Simulation summary

[r²SCAN on HSE06 geometries] zinc blende SiGe [F-43m], interstitial vanadium atom, an ordered alloy, charge +2, spin 3/2, about Td symmetry, nucleus: Ge with 4 Si at 2.40 to 2.46 Å and 1 V at 2.82 Å, 2.82 Å from the atom with the most spin, mean of 6 alike (remark: the isotropic part lacks core polarization): a_iso(⁷³Ge) = -0.78 MHz, ⁷³Ge axial hyperfine parameter b (defined by A∥ = a + 2b) = -1.44 MHz